Simulation summary

A randomly mixed alloy of LaV0.875Y0.125O3 in No. 14 was studied in hybrid DFT (HSE06), where its calculated bandgap energy equals 2.42 eV.